Simulation summary

Task: estimate the r²SCAN+rVV10 result for GeSeS (Pmm2) (at 300 K).
Answer: frequency below which heat is carried (50%) 61 cm-1 and frequency below which heat is carried (90%) 129 cm-1

Task: estimate the r²SCAN+U result for tetragonal barium yttrium iron oxide Ba2YFe3O8 (P4/mmm, no. 123) (calculated at 300 K).
Answer: frequency below which heat is carried (50%) 69 cm-1 and frequency below which heat is carried (90%) 313 cm-1